{"formula": "low-density non-crystalline InGaZnO4 (mass density 5.53 g/cm³)", "case": "In atom (bonded to 4 O; to 6 O without the defect; 2.31 Å from the defect) at an O vacancy holding one H (charge -1; as H on metal; the missing O was bonded to 3 In and 1 Ga; nearest metals Zn at 1.4 Å, In at 1.8 Å, In at 2.3 Å, Ga at 3.0 Å and Ga at 3.5 Å)", "xc": "LAK on r2SCAN geometries", "remark": "such values missed their lab check, which had only other elements; a learned potential made the glass; metals trap two of the electrons, and in HSE06 such forms are almost never as stable as charge +1; includes a lasting rearrangement of the glass", "¹¹⁵In NMR quadrupolar coupling parameter C_Q [MHz]": -173}